Computed values

RPBE predicts that interstitial Cu at the Σ3 (111)[1-10] symmetric tilt grain boundary in rock-salt TiN (areal solute density 1/0.70 nm⁻²) (remark: not checked against measurements) has a ground-state-site segregation energy from an interstitial site in bulk TiN (negative if energetically favourable) of -0.12 eV.